Calculated properties

m-HfO2(010) sandwiched by Mo(110) electrodes, H on O's site (1.8 Å into the monoclinic HfO2(010) from the electrode's outer plane; nearest its centre are H at 0.0 Å, Mo at 1.8 Å and Hf at 2.0 Å) in a stack
functional: PBEsol on r2SCAN geometries
remark: atoms' shifts narrowly missed their lab check; one small model of the interface; atoms move off their sites
defect-induced ΔEB(Mo 3d) (initial state, one atom 3.1 Å from the defect center, lower of 2 distinct values there): -0.29 eV
defect-induced Mo 3d core-level binding energy shift (initial-state approximation, single atom at 3.1 Å from the defect centre, higher-valued of 2 groups there): -0.12 eV
defect-induced ΔEB(O 1s) (initial state, one atom 3.2 Å from the defect center, lower of 2 distinct values there): -0.01 eV
defect-induced O 1s core-level binding energy shift (initial-state approximation, single atom at 3.2 Å from the defect centre, higher-valued of 2 groups there): 0.12 eV
defect-induced ΔEB(Mo 3d) (initial state, one atom 3.4 Å from the defect center, lower of 2 distinct values there): -0.20 eV
defect-induced Mo 3d core-level binding energy shift (initial-state approximation, single atom at 3.4 Å from the defect centre, higher-valued of 2 groups there): -0.02 eV